Calculated properties

KEuMnH6 in F-43m was studied in r²SCAN, where its electron DOS effective mass equals 0.73 mₑ, its 300 K effective density of conduction-band states NC equals 1.6e+19 cm^-3, its splitting between the lowest CB and the next like-spin CB equals 0.58 eV, its separation between Ec↑ and Ec↓ equals 0.54 eV, its hole DOS effective mass equals 33 mₑ and its effective valence band density of states (300 K) equals 4.6e+21 cm^-3.